Computed values

a single Pd adatom at an A step (with a square microfacet) of Ru(0001) | transition-state theory on r²SCAN+rVV10 with PBEsol's prefactor (remark: this method missed its lab check on barriers; the program warned about an electronic state; the slab's magnetism may be an artefact; the prefactor is assumed, and may be tenfold off) | rate constant k(25 °C) per path for descent of the step by the exchange mechanism 0.00038 s⁻¹ | rate constant k(100 °C) per path for descent of the step by the exchange mechanism 0.55 s⁻¹ | rate constant k(250 °C) per path for descent of the step by the exchange mechanism 2200 s⁻¹ | rate constant k(400 °C) per path for descent of the step by the exchange mechanism 220000 s⁻¹
a single Zr adatom at an A step (with a square microfacet) of Ir(111) | transition-state theory on PBEsol with r²SCAN+rVV10's prefactor (remark: the same calculation in r2SCAN+rVV10 missed its lab check on barriers; the prefactor is assumed, and may be tenfold off) | rate constant k(25 °C) per path for descent of the step by the exchange mechanism 0.012 s⁻¹ | rate constant k(100 °C) per path for descent of the step by the exchange mechanism 9.4 s⁻¹ | rate constant k(250 °C) per path for descent of the step by the exchange mechanism 18000 s⁻¹ | rate constant k(400 °C) per path for descent of the step by the exchange mechanism 1.2e+06 s⁻¹
a single Ru adatom at a B step (with a triangular microfacet) of fcc Co(111) | transition-state theory on r²SCAN+rVV10 with RPBE's prefactor (remark: this method missed its lab check on barriers; the prefactor is assumed, and may be tenfold off; only a scale, as the barrier is under 3 kT) | rate constant k(400 °C) per path for descent of the step by the exchange mechanism 1.1e+11 s⁻¹
a single Nb adatom at a B step (with a triangular microfacet) of Cu(111) | transition-state theory on PBEsol with r²SCAN+rVV10's prefactor (remark: the same calculation in r2SCAN+rVV10 missed its lab check on barriers; the adatom is metastable, as it's lower once it enters or rearranges the surface; functionals disagree on its spin; the prefactor is assumed, and may be tenfold off; only a scale, as the barrier is under 3 kT) | rate constant k(25 °C) per path for descent of the step by the exchange mechanism 4.1e+11 s⁻¹ | rate constant k(100 °C) per path for descent of the step by the exchange mechanism 5.2e+11 s⁻¹ | rate constant k(250 °C) per path for descent of the step by the exchange mechanism 6.8e+11 s⁻¹ | rate constant k(400 °C) per path for descent of the step by the exchange mechanism 7.9e+11 s⁻¹